Formula  Symmetry  System  Method  Remark  Result
Ti15VS32 (titanium vanadium sulfide)  R-3m  -  r²SCANh  -  computed energy gap 0.2 eV
Bi3NbO7  C2221  -  derived from HSE06, and from the study of self-trapping (r²SCAN, with the carrier's self-interaction removed), with any spin-orbit correction  -  computed bandgap with any SOC correction, minus the depth of the hole polaron level 1.58 eV
MgAl2SiN4  Pmn2_1  -  r²SCAN+rVV10  -  volume per atom 10 Å³ per atom
cubic SrTiO3  Pm-3m  (211) surface  r²SCAN+rVV10  -  surface energy γ 1.5 J/m²
Sr3La4O9  R3  (0001) surface  r²SCAN  may be polar  surface energy γ 0.8 J/m²
Na-Al compound NaAl12  I4/mmm  (001) slab  r²SCAN  -  surface energy γ 0.8 J/m²
ScSnO  P4/nmm  -  PBEsol  -  shear modulus 34 GPa; Young's modulus 89 GPa
(101) Ag2HgSnTe2Se2 surface  P1  -  r²SCAN+rVV10  -  surface energy γ 0.4 J/m²
Fe5Ni6Ga  Immm  (011) surface  r²SCAN  -  surface energy γ 2.3 J/m²
NbIrTe4  P2/m  no spin  r²SCAN+rVV10  -  enthalpy of formation -0.3 eV/atom
Mn-Fe-Al compound MnFe6Al5  Cmmm  (010) slab  RPBE  -  DFT-RPBE adsorption energy E_ads of H -0.48 eV; DFT-RPBE adsorption energy E_ads of S -1.76 eV; DFT-RPBE ΔΔE_ads(H − S) 1.27 eV
CaCu5-type LaNi5  -  -  r²SCAN  another defect is cheaper  minimum swap energy ΔE_swap over pairs of unlike atoms 4.49 eV